Computed values

Within r2SCAN meta-GGA, a Ga atom (bonded to 5 O; to 4 O without the defect; 2.32 Å from the defect) at interstitial H (charge +1; as a hydroxyl; nearest metals Ga at 2.3 Å, Zn at 2.6 Å, In at 2.8 Å, In at 2.9 Å and In at 3.0 Å) in amorphous form of InGaZnO4 (remark: such values missed their lab check; a learned potential made the glass; includes a lasting rearrangement of the glass) is found to have a quadrupole coupling C_Q of ⁷¹Ga of -17.1 MHz and a field-gradient asymmetry η of 0.41.